Calculated properties

When Rb$_{2}$HgSe [Fm$\bar{3}$m, no. 225] is calculated with hybrid DFT (HSE06), the calculated band gap is 2.7 eV. When La$_{5}$Ni$_{2}$Si$_{3}$ [P2$_{1}$/m, no. 11] is calculated with DFT (r2SCAN), the density is 6.02 g/cm³, the energy above competing phases is 5 meV/atom, the cohesive energy is 4.95 eV/atom and the states at Fermi level is 0.77 per eV per atom. When TlGaI$_{4}$ [P2$_{1}$/c, no. 14] is calculated with r2SCAN+rVV10, the calculated band gap is 2.8 eV. We ran DFT (r2SCAN) on Li$_{2}$La$_{8}$Si$_{6}$O$_{24}$(O$_{2}$) [P3, no. 143] and found that its formation energy is -3.3 eV/atom. When Pd$_{9}$B [P$\bar{3}$1m, no. 162] is calculated with DFT (r2SCAN), the bulk modulus is 177 GPa. When K$_{8}$Tl$_{3}$Ta$_{2}$O$_{6}$F$_{9}$ [I4mm, no. 107] is calculated with DFT (r2SCAN), the bulk modulus is 50 GPa. We ran DFT (r2SCAN) on InAsO$_{3}$(0 0 1) [Pnma, no. 62] and found that its ionization potential is 6.3 eV. We ran hybrid DFT (HSE06) on Sc$_{2}$TiO$_{5}$ [Cmc2$_{1}$, no. 36] and found that its calculated band gap is 5.0 eV.